[PBEsol] NbPSe in Immm, (100) slab, d_slab = 8.6 Å: surface energy σ = 1.46 J m-2
[r2SCAN] w-boron nitride in P6_3mc, (10-10) slab, d_slab = 4.4 Å: ⟨d_NN⟩ = 1.419 Å, film thickness t from the outermost nuclear positions = 3.463 Å, minimum atomic pair distance r_min = 1.419 Å
[PBE] TiH2, (111) film, about 8 Å thick, with F for the outermost H: workfunction = 4.06 eV
[PBE] Al2In3P3Sb2 in Cm: ΔE_f = -0.25 eV atom⁻¹
[LDA] PtCu4 in R-3m, (10-11) surface, 6.7 Å film: ⟨d_NN⟩ = 2.430 Å, film thickness t from the outermost nuclear positions = 5.781 Å, minimum atomic pair distance r_min = 2.397 Å
[PBE] HfSe4Ta, two-dimensional crystal (remark: doubtful): DOS within ~0.4 eV of E_F = 0.395 states/eV per atom
[PBEsol] MgCd2Hg3S6 in Cm: ΔE_f = -0.55 eV atom⁻¹
[LDA] Co2Pd2Si4TiV3 in Pm: DOS within ~0.4 eV of E_F = 0.711 states/eV per atom